Computed values

rhombohedral SrPt6Al12 (R-3m, rhombohedral)
functional: r2SCAN meta-GGA
mean interband ε2 from 800 to 2500 nm: 27